Simulation summary

Formula, Symmetry, Theory, Maximum local magnetic moment [μB], Magnetisation μ_0M [T], Absolute value of the spin polarization at E_F [%], Energy gain of the FM state over the most stable alternative spin configuration [meV per magnetic atom]
SnCu3Mn4, R-3m, r²SCAN, 4.02, 0.00, 0.00, -133
PdNiBa2O5, P4/nmm, r²SCAN+U, 1.39, 0.00, 100, 9